First-principles data

4H-SiC, B_{C} defect, 4H polytype, quasicubic carbon site, -1 charge state, defect density 1 × 10²⁰ cm⁻³, without phonon-electron scattering
functional: r2SCAN + T-matrix and Boltzmann transport
remark: this method missed its lab check on dopants that give free carriers; the defect's scattering is probably a little low; the change in the bonds probably reaches beyond the atoms calculated
average rate of phonon scattering by defects at 2 THz: 0.011 ns⁻¹
average rate of phonon scattering by defects at 3 THz: 0.052 ns⁻¹
average rate of phonon scattering by defects at 4 THz: 0.17 ns⁻¹
average rate of phonon scattering by defects at 6 THz: 0.97 ns⁻¹
average rate of phonon scattering by defects at 8 THz: 6.8 ns⁻¹
average rate of phonon scattering by defects at 12 THz: 17 ns⁻¹